Crystal  Symmetry  Method  Result
La6CoNiAg2  R-3, No. 148  r2SCAN  PDOS(E_F) of lanthanum 5d orbitals per eV per atom of La 1.22; PDOS(E_F) of lanthanum 4f orbitals per eV per atom of La 0.12; PDOS(E_F) of cobalt 3d orbitals per eV per atom of Co 0.38; PDOS(E_F) of nickel 3d orbitals per eV per atom of Ni 0.31; PDOS(E_F) of silver 4d orbitals per eV per atom of Ag 0.046
La5Ni5Zn2  C2/m, No. 12  r2SCAN  PDOS(E_F) of lanthanum 5d orbitals per eV per atom of La 0.67; PDOS(E_F) of lanthanum 4f orbitals per eV per atom of La 0.076; PDOS(E_F) of nickel 3d orbitals per eV per atom of Ni 0.27; PDOS(E_F) of zinc 3d orbitals per eV per atom of Zn 0.009
Zr2CdIn  Cmmm, No. 65  r2SCAN  PDOS(E_F) of zirconium 4d orbitals per eV per atom of Zr 1.14; PDOS(E_F) of cadmium 4d orbitals per eV per atom of Cd 0.017; PDOS(E_F) of indium 5s orbitals per eV per atom of In 0.009; PDOS(E_F) of indium 5p orbitals per eV per atom of In 0.21
TiSbS2  R-3m, No. 166  r2SCAN  PDOS(E_F) of titanium 3d orbitals per eV per atom of Ti 1.15; PDOS(E_F) of antimony 5s orbitals per eV per atom of Sb 0.045; PDOS(E_F) of antimony 5p orbitals per eV per atom of Sb 0.43; PDOS(E_F) of sulfur 3p orbitals per eV per atom of S 0.11
PdPt9Sb2  P4/mmm, No. 123  r2SCAN  PDOS(E_F) of palladium 4d orbitals per eV per atom of Pd 0.84; PDOS(E_F) of platinum 5d orbitals per eV per atom of Pt 0.75; PDOS(E_F) of antimony 5s orbitals per eV per atom of Sb 0.049; PDOS(E_F) of antimony 5p orbitals per eV per atom of Sb 0.11
LaTa2N4  Cmcm, No. 63  r2SCAN  PDOS(E_F) of lanthanum 5d orbitals per eV per atom of La 0.055; PDOS(E_F) of lanthanum 4f orbitals per eV per atom of La 0.075; PDOS(E_F) of tantalum 5d orbitals per eV per atom of Ta 0.41; PDOS(E_F) of nitrogen 2p orbitals per eV per atom of N 0.072
cubic NbC  -  r2SCAN  PDOS(E_F) of niobium 4d orbitals per eV per atom of Nb 0.51; PDOS(E_F) of carbon 2p orbitals per eV per atom of C 0.16
Zr5AlSn3  P63/mcm, No. 193  r2SCAN  PDOS(E_F) of zirconium 4d orbitals per eV per atom of Zr 0.93; PDOS(E_F) of aluminum 3p orbitals per eV per atom of Al 0.34; PDOS(E_F) of tin 5s orbitals per eV per atom of Sn 0.008; PDOS(E_F) of tin 5p orbitals per eV per atom of Sn 0.15
HfTiSi4  Amm2  r2SCAN  PDOS(E_F) of hafnium 5d orbitals per eV per atom of Hf 0.27; PDOS(E_F) of titanium 3d orbitals per eV per atom of Ti 0.52; PDOS(E_F) of silicon 3p orbitals per eV per atom of Si 0.065
Zr2AgSn  P4/mmm, No. 123  r2SCAN  PDOS(E_F) of zirconium 4d orbitals per eV per atom of Zr 1.34; PDOS(E_F) of silver 4d orbitals per eV per atom of Ag 0.080; PDOS(E_F) of tin 5s orbitals per eV per atom of Sn 0.008; PDOS(E_F) of tin 5p orbitals per eV per atom of Sn 0.31
La2MgIr2  C2/c, No. 15  r2SCAN  PDOS(E_F) of lanthanum 5d orbitals per eV per atom of La 0.44; PDOS(E_F) of lanthanum 4f orbitals per eV per atom of La 0.044; PDOS(E_F) of iridium 5d orbitals per eV per atom of Ir 0.22
NbCoB  P-62m, No. 189  r2SCAN  PDOS(E_F) of niobium 4d orbitals per eV per atom of Nb 0.44; PDOS(E_F) of cobalt 3d orbitals per eV per atom of Co 0.40; PDOS(E_F) of boron 2p orbitals per eV per atom of B 0.12
Mg14CoNi  Amm2, No. 38  r2SCAN  PDOS(E_F) of cobalt 3d orbitals per eV per atom of Co 0.45; PDOS(E_F) of nickel 3d orbitals per eV per atom of Ni 0.36
NiPt3  Imm2, No. 44  r2SCAN  PDOS(E_F) of nickel 3d orbitals per eV per atom of Ni 0.70; PDOS(E_F) of platinum 5d orbitals per eV per atom of Pt 0.92
La4GeBiTe2  P2/m, No. 10  r2SCAN+rVV10  PDOS(E_F) of tellurium 5s orbitals per eV per atom of Te 0.002; PDOS(E_F) of tellurium 5p orbitals per eV per atom of Te 0.050
Au2Bi3  P21/m  r2SCAN+rVV10  PDOS(E_F) of gold 5d orbitals per eV per atom of Au 0.11; PDOS(E_F) of bismuth 6s orbitals per eV per atom of Bi 0.028; PDOS(E_F) of bismuth 6p orbitals per eV per atom of Bi 0.55
SrMgNi2In4  Amm2, No. 38  r2SCAN  PDOS(E_F) of strontium 4d orbitals per eV per atom of Sr 0.31; PDOS(E_F) of nickel 3d orbitals per eV per atom of Ni 0.44; PDOS(E_F) of indium 5s orbitals per eV per atom of In 0.045; PDOS(E_F) of indium 5p orbitals per eV per atom of In 0.35
MnRhSn4  I422, No. 97  r2SCAN  PDOS(E_F) of manganese 3d orbitals per eV per atom of Mn 0.43; PDOS(E_F) of rhodium 4d orbitals per eV per atom of Rh 0.39; PDOS(E_F) of tin 5s orbitals per eV per atom of Sn 0.073; PDOS(E_F) of tin 5p orbitals per eV per atom of Sn 0.18
Ti2Pt9Ge  P4/mmm, No. 123  r2SCAN  PDOS(E_F) of titanium 3d orbitals per eV per atom of Ti 0.15; PDOS(E_F) of platinum 5d orbitals per eV per atom of Pt 0.32; PDOS(E_F) of germanium 4s orbitals per eV per atom of Ge 0.009; PDOS(E_F) of germanium 4p orbitals per eV per atom of Ge 0.25
FePd12Ag3  P4/mmm, No. 123  r2SCAN  PDOS(E_F) of iron 3d orbitals per eV per atom of Fe 0.71; PDOS(E_F) of palladium 4d orbitals per eV per atom of Pd 1.01; PDOS(E_F) of silver 4d orbitals per eV per atom of Ag 0.090
Nb2Te  C2/m, No. 12  r2SCAN  PDOS(E_F) of niobium 4d orbitals per eV per atom of Nb 0.65; PDOS(E_F) of tellurium 5s orbitals per eV per atom of Te 0.015; PDOS(E_F) of tellurium 5p orbitals per eV per atom of Te 0.14
CaYIn4O8  R3m, No. 160  r2SCAN  PDOS(E_F) of calcium 3d orbitals per eV per atom of Ca 0.021; PDOS(E_F) of yttrium 4d orbitals per eV per atom of Y 0.014; PDOS(E_F) of indium 5s orbitals per eV per atom of In 0.14; PDOS(E_F) of indium 5p orbitals per eV per atom of In 0.051; PDOS(E_F) of oxygen 2p orbitals per eV per atom of O 0.056
CsRh2As2  I4/mmm  r2SCAN  PDOS(E_F) of rhodium 4d orbitals per eV per atom of Rh 0.33; PDOS(E_F) of arsenic 4s orbitals per eV per atom of As 0.006; PDOS(E_F) of arsenic 4p orbitals per eV per atom of As 0.31
ScNbRu2  P4/mmm, No. 123  r2SCAN  PDOS(E_F) of scandium 3d orbitals per eV per atom of Sc 0.14; PDOS(E_F) of niobium 4d orbitals per eV per atom of Nb 0.34; PDOS(E_F) of ruthenium 4d orbitals per eV per atom of Ru 0.16